Simulation summary

YbRu<sub>2</sub>P<sub>2</sub> (I4/mmm, No. 139) by HSE06 hybrid DFT → calculated band-gap energy 0.00 eV
CaNbF<sub>7</sub> (P2<sub>1</sub>/m, No. 11) by r2SCAN meta-GGA → compression modulus 64 GPa
KTiS<sub>2</sub> (R-3m, No. 166) by r2SCAN meta-GGA → net magnetic moment μ 0.00 μB per atom
SrCuIrO<sub>5</sub> (C2/c, No. 15) by r2SCAN+U → maximum integrated spin magnetization within an atomic sphere 1.01 μB, E(best non-AM order) − E(best AM order) -29 meV per magnetic atom